Simulation summary

formula	symmetry	case	method	remark	result
Au2Ga5	-	slab cut parallel to the (001) plane, about 10 Å thick (on the ordered crystal's own axes)	DFT-LDA	-	calculated band-gap energy 0.00 eV
(010)-oriented σ-Ni2P2O7 surface	P21/c	9.8 Å film	HISS	not the ground state; doubtful: it includes the strain energy of another functional's geometry	specific surface energy 0.65 J m-2
tetragonal PbTiO3	P4mm	iridium dopant on a lead site (IrPb), 1 in 8	HSE	-	calculated energy gap between occupied and unoccupied states 1.738 eV; net spin magnetisation per cell 1 μB; maximum site-projected spin moment 0.809 μB
cubic BaNbO3	-	lanthanum dopant on a niobium site (LaNb), 1 in 7	HSE	-	density of states within about 0.4 eV of the Fermi energy 0.170 states/eV per atom
(100)-oriented BaMn2PAs surface	I4mm	3.8 Å film	optB88-vdW	-	workfunction 3.87 eV
(10-10)-oriented Sc3IrRh2Sn3 surface	P-62m	12.8 Å film	r²SCAN+SOC	-	density of states within about 0.2 eV of the Fermi energy 0.647 states/eV per atom
Ti8C5	R-3m	iridium dopant on a titanium site (IrTi) (3-fold site), 1 in 16	r²SCAN	-	ΔE_sub 0.92 eV
(100)-oriented CoTi2S4 surface	C2/m	11.0 Å film	GGA-PBEsol	-	workfunction 3.29 eV